Calculated properties

Within r2SCAN+rVV10, the etch step *TiF + HF(g) → *TiF-F + H (on 1 OH) (HF splitting its H-F bond; once the site has reacted with 1 HF) on bare anatase TiO2(001) (1.28 nm² cell) (remark: not checked against measurements; other bonds change too) is found to have an energy of the same dissociation (from the separated reactants to its lowest product found, which may be bonded otherwise than in the equation) of -1.07 eV.

H_i near the interfaces of HfO2 with a SiO2 interlayer on Si(110) (2.7 Å into the amorphous SiO2 from interface 3, the second interface of SiO2 with HfO2, bonded to 1 O at charge +1, bonded to 2 Hf at charge -1) was studied in TASK (remark: one site in one model; its depth differs with its charge; the same calculation in HSE06 missed its lab check), where its effective correlation energy U (charge 0) equals -4.42 eV.

A C atom occupying a Si lattice site (C_Si) in alpha-quartz SiO2 (No. 154) (charge +1, spin 1/2, about C1 symmetry, nucleus: Si with 4 O at 1.61 to 1.62 Å, 4.15 Å from the atom with the most spin) was studied in DD-PBE0 on HSE06 geometries (remark: the isotropic part lacks core polarization), where its isotropic ²⁹Si hyperfine coupling a equals -0.69 MHz and its axial ²⁹Si hyperfine coupling b (A∥ = a + 2b) equals -0.32 MHz.

monoclinic Hf0.5Zr0.5O2, space group P21/c, doped with yttrium (6.25% of cation sites) and containing 1.56% compensating oxygen vacancies (in-plane cell vectors of the polar phase's (111) plane scaled by +2% biaxial strain, own orientation of lowest energy, one special quasi-random Hf15Zr15Y2O63 cell) was studied in GGA-PBEsol (remark: not checked against measurements), where its shortest edge of the pseudocubic cell equals 4.973 Å, its middle edge of the pseudocubic cell equals 5.129 Å and its longest edge of the pseudocubic cell equals 5.323 Å.